Simulation summary

crystal & space group & case & theory & remark & result \\
\hline
Ni1 Pd3 Pt1 Zr1 & R3m, #160 & - & EAM (force field) & doubtful: the cell and its end members may not have kept one structure & energy of mixing from ZrPtNi4 and ZrPtPd4 in the F-43m structure 47.52 meV/atom \\
La3YNi4O10 & Pm & - & PET-MAD-S 1.6 (machine-learned potential) & - & bulk modulus 135 GPa \\
Ga1 In6 P7 & R3, #146 & Sb on the P site (site 3 of 3), 1 out of 14 & r2SCANh & - & computed widest gap near the Fermi level 1.463 eV; computed gap between filled and empty levels 1.463 eV \\
Mo1 N1 & P31c, #159 & Cu on the Mo site (site 1 of 2), 1 out of 16 & DFT-r2SCAN & - & substitution energy 2.30 eV \\